## ordered Ga₀.₅Al₀.₅As (space group Cm), +1.5% strain along [100], no Poisson relaxation
GGA-PBEsol results
strain energy: 2.171 meV/atom
uniaxial normal stress (compression negative): 2.045 GPa

## K3Cl2Br (space group P-3m1), +1% biaxial strain in the (0001) plane
PBE0 results
calculated electronic band gap: 6.56 eV

## InAlP2 (space group P-4m2), -0.8% biaxial strain in the (001) plane
r²SCAN results
mean atomic volume: 22.8 A^3/atom

## WSSe (space group P-3m1), [11-20] axis strained uniaxially by -1.5%
CHGNet 0.3.0+D3(BJ) (machine-learned potential) results
lowest zone-centre optic mode frequency (negative when imaginary): 18.38 cm⁻¹

## MnBiSbTe₄, 2D sheet, biaxial strain ε∥ = +3.6%
PBE+U results
calculated electronic band gap: 0.45 eV

## ordered W₀.₅Mo₀.₅S₂ (space group P-6m2), [0001] axis strained uniaxially by +1.2%
PBE+D3(BJ) results
static k value: 12.0

## SnSi (space group Pmma), -2% biaxial strain in the (010) plane
GGA-PBEsol results
density of states within about 0.2 eV of the Fermi energy: 0.161 states/eV per atom
strain energy: 6.056 meV/atom
average in-plane stress (σxx + σyy)/2 (tensile > 0): -1.874 GPa

## Al₃B₅N₈ (space group Pmm2)
LDA results
remark: doubtful
hole effective mass mh* harmonically averaged over directions: 1.120 mₑ

## Fe₃Co₄Pt (space group Cmmm), [001] axis strained uniaxially by +1.2%
GGA-PBEsol results
a-axis length: 5.988 angstrom
cell parameter along the b axis: 7.901 angstrom
c-axis length: 3.934 angstrom
crystallographic density Dx: 10.68 g cm⁻³
avg. NN distance rNN: 2.436 angstrom
distance from platinum to the closest atom in its first coordination shell: 2.478 angstrom

## MoCrC₂Se₂ (space group P2/m)
SevenNet-0 (machine-learned potential) results
mean atomic volume: 14.7 A^3/atom

## 2H-germanium carbide, wurtzite input cell
GFN1-xTB (tight binding) results
ΔE (vs. P63/mmc phase): -140.1 meV/atom

## Hf3SnO8 (space group C222)
r²SCAN results
remark: doubtful
hole effective mass mh* harmonically averaged over directions: 2.827 mₑ

## PdAu2Sn (space group P3m1), at 8 GPa
LDA results
density of states within about 0.2 eV of the Fermi energy: 0.321 states/eV per atom

## Al₅BP₆ (space group Cm)
HSE06@PBE results
calculated electronic band gap: 1.94 eV

## Ru₃Al₄ (space group Cm), cell parameters taken from Co₃Al₄
r²SCAN results
density of states within about 0.2 eV of the Fermi energy: 0.475 states/eV per atom

## Hf2ZrTiSe8 (space group I-42m)
rSCAN results
calculated electronic band gap: 0.48 eV